formation of N(CH3)2* and NH2* from (CH3)2NNH2* on rhodium (111) precovered with CO at an areal density of 9.9 × 10¹⁴ cm⁻², slab area 1.01 × 10⁻¹⁴ cm² per cell by optB88-vdW//rev-vdW-DF2 (remark: the same calculation in rev-vdW-DF2 missed its lab check on clean surfaces' barriers; the surface itself rearranges; the layer rearranges into a higher form than its reference, and a lower one may exist; the saddle is mainly another motion than the bond's breaking) → activation energy from the adsorbed reactant 1.58 eV, transition-state energy relative to that on the clean surface, both referenced to the gas phase 1.31 eV